Within r²SCAN, the (100) surface of D023 ZrAl3 [I4/mmm] (4.0 Å film) (remark: doubtful: it includes the strain energy of another functional's geometry) is found to have a surface energy γ of 1.81 J/m^2. The (111) face of dibarium silicide [Fm-3m] (slab thickness = 13.9 Å) was studied in PBEsol (remark: doubtful: it includes the strain energy of another functional's geometry), where its surface energy γ equals 0.38 J/m^2. The (110) face of aluminum nitride [F-43m] (slab thickness = 9.3 Å) was studied in WC (remark: doubtful: it includes the strain energy of another functional's geometry), where its surface energy γ equals 2.43 J/m^2. Within PET-OMAD-S (machine-learned potential), the (010) face of IrPtSi2 [P21/m] (slab thickness = 3.5 Å) is found to have a surface energy γ of 1.58 J/m^2. Within PET-MAD-S 1.6 (machine-learned potential), Al2PSb [P3m1] is found to have an atomic volume of 24.8 A^3/atom. Within LDA, Ag-site Cd (site 2 of 3) in LiAg2Br3 [P2/m] (1 out of 8) is found to have a calculated largest energy gap near the Fermi level of 0.388 eV and a calculated energy separation between the highest filled and lowest empty states of 0.000 eV. NbP [I41md] was studied in MACE-MPA-0+D3(BJ) (machine-learned potential), where its atomic volume equals 15.1 A^3/atom. A free-standing 2D crystal of Li3AuH4O4 [Cm] (1 monolayer) was studied in rSCAN (remark: doubtful), where its electron affinity χ equals 2.58 eV. Within PBE, the (100) face of yttrium niobate [P21] (slab thickness = 15.6 Å) is found to have an electron affinity χ of 3.99 eV. A neutral C vacancy in Ti2HfCN2 [P-3m1] (24-atom supercell, elemental reference states) was studied in PBEsol, where its formation energy equals 1.24 eV. Within WC, the (110) face of calcium hydride [Fm-3m] (slab thickness = 5.7 Å) (remark: doubtful: it includes the strain energy of another functional's geometry) is found to have a surface energy γ of 0.65 J/m^2. NbMo2WS3Se5 [Pm] was studied in PBE+D3(BJ) (remark: doubtful), where its N(E) within ~0.4 eV of EF equals 0.265 states/eV per atom.